Calculated properties

crystal  symmetry  system  theory  nearest-neighbour V–O distance, charge state -1 [angstrom]  displacement of V from the lattice site in charge state -1 [angstrom]  nearest-neighbour V–O distance, charge state -2 [angstrom]  displacement of V from the lattice site in charge state -2 [angstrom]  nearest-neighbour V–O distance, charge state -3 [angstrom]  displacement of V from the lattice site in charge state -3 [angstrom]
B-niobia  C2/c  vanadium incorporated on the Nb sublattice  r²SCAN  1.67  0.11  1.83  0.13  1.91  0.16